Compound	Symmetry	System	Functional	Remark	Result
HfVW2O10	Cm	-	SCAN+rVV10	-	density of states within about 0.4 eV of the Fermi energy 0.124 states/eV per atom; degree of spin polarisation around EF 76.09 %; max. atomic spin moment ms 0.730 μB
TiHfN2	P63/mmc	N_i (q = 0), 32-atom cell, from the pure elements	DFT (PBEsol)	-	defect formation enthalpy ΔHf 3.61 eV
NbOBr2 (niobium oxide dibromide)	-	vanadium incorporated on the Nb sublattice in a sheet, 1 in 8	hybrid DFT (HSE06)	-	substitution energy 0.75 eV
Rb2TeBr4I2(101) surface	I4/m	12.7 Å film	r²SCAN+rVV10	-	surface energy per unit area 0.14 J m⁻²
Al2Pd8Hf(001) surface	Immm	18.2 Å film	SOGGA	doubtful: it includes the strain energy of another functional's geometry	surface energy per unit area 1.91 J m⁻²
Sc3Y2	I4/mmm	-	DFT (PBEsol)	-	length of lattice vector a 3.362 Å; lattice parameter c 23.34 Å
InPd2Ni2Gd	Imm2	-	SevenNet-0 (machine-learned potential)	-	formation energy from the elements -0.52 eV per atom
FeMnMg6O8	P4/mmm	S_O (next to 6 Mg), 1 in 16	AM05	-	density of states within about 0.4 eV of the Fermi energy 0.219 states/eV per atom; degree of spin polarisation around EF 92.20 %; total magnetic moment per cell 2 μB; max. atomic spin moment ms 4.300 μB
AlCuFe(100) surface	P4/nmm	7.3 Å film	SCAN+rVV10	-	density of states within about 0.2 eV of the Fermi energy 0.442 states/eV per atom; degree of spin polarisation around EF -16.80 %; max. atomic spin moment ms 2.984 μB
Al12NiRu	Amm2	V_Al (q = 0) (next to 10 Al and 1 Ru), 42-atom cell, from the pure elements	DFT (LDA)	doubtful: it includes the strain energy of another functional's geometry	defect formation enthalpy ΔHf 0.05 eV
ZrCuSiP	P4/nmm	neutral P-on-Si antisite, 32-atom cell, from the pure elements	PET-OMAD-S (machine-learned potential)	-	defect formation enthalpy ΔHf -0.48 eV
Na2RbSbO4	I-42m	-	DFT (PBEsol)	-	atomic volume 17.0 Å³/atom